With PBEsol, we obtain for Al1 Cd3 Pt4 [I4/mmm] a lowest Γ-point phonon frequency excluding acoustic modes (imaginary reported as negative) of 67.18 cm⁻¹.

Calculations on Cd2GeSe4 [I-42m] (+0.8% biaxial strain in the (001) plane) with r2SCAN yield an average volume per atom of 29 Å³ per atom.

With HSE06, we obtain for Ag1 Cd1 La1 Sb2 [P3m1] (+4.5% [11-20]/[1-100] shear strain) a calculated minimum vertical band gap of 0.878 eV, a strain-induced change in total energy of 6.015 meV atom⁻¹ and a shearing stress of 1.489 GPa.

With r²SCAN+D3(BJ)-ATM, we obtain for MgHg3ZnTe5 [R3m] a formation enthalpy of -0.4 eV per atom.

Calculations on Re1 S1 Te1 [P-6m2] with rVV10 yield a C33 of 54.65 GPa, a C44 of 14.83 GPa and a Poisson's ratio (Hill) of 0.336.

Calculations on As1 Bi1 Ca2 K2 [P4mm] (+1.5% biaxial strain parallel to (001)) with PBEsol yield a lowest Γ-point phonon frequency excluding acoustic modes (imaginary reported as negative) of 40.17 cm⁻¹.

With r2SCAN, we obtain for antifluorite Rb2Se (remark: without LO-TO splitting) a highest Γ-point phonon frequency of 101 cm⁻¹.

Calculations on Be3 S5 Se3 Zn5 [P3m1] with PBEsol yield a static relative permittivity of 9.